Calculated properties

OH-terminated amorphous SiO2 (4.1 OH/nm²), reaction O-H* + (O)2WCl3* → (O)3WCl2* + HCl (later ligand exchange; following O-H* + WCl5 → O-WCl4* + HCl and then O-H* + O-WCl4* → (O)2WCl3* + HCl; the grafted W is bonded to two O of the surface), periodic surface cell, 1.45 nm²
functional: rev-vdW-DF2//r2SCAN+rVV10
remark: r2SCAN+rVV10 missed its lab check on barriers; may be largely strain; one patch of a glass that a learned potential made
energy barrier: 1.17 eV
ΔE‡_rev (adsorbed products): 0.40 eV

H/Si(001)-(2×1), H-covered everywhere but the reaction site, reaction Si3H8(g) → SiH(SiH3)2* + H* (dissociative adsorption) at the two atoms of one dimer (bare Si and bare Si), periodic surface cell, 2.36 nm²
functional: rev-vdW-DF2//r2SCAN+rVV10
remark: r2SCAN+rVV10 missed its lab check on barriers
barrier height referenced to the adsorbed state: 0.27 eV
energy of the transition state above the separated reactants: -0.31 eV
ΔE‡_rev: 2.18 eV
ΔE‡_overall, largest rise from any state to a subsequent one: 0.27 eV